Compound, Space group, System, Functional, Work function [eV]
trigonal AuCuSn2(11-20), P-3m1, slab thickness = 6.5 Å, PBE, 4.32